Calculated properties

* MoF6* + AlH2* → MoF5* + AlH2F* on Mo(110): harmonic transition-state theory on r2SCAN+rVV10//rev-vdW-DF2 (remark: the same calculation in rev-vdW-DF2 missed its lab check on barriers; an adsorbed state has a lower form, perhaps behind a barrier; a lower path, on which other bonds change too, may exist; only an estimate, as no saddle converged) log10 k_fwd (s⁻¹ per site, unit coverages) at 200 °C 10.4, log10 k_fwd (s⁻¹ per site, unit coverages) at 300 °C 10.7, log10 k_fwd (s⁻¹ per site, unit coverages) at 400 °C 10.9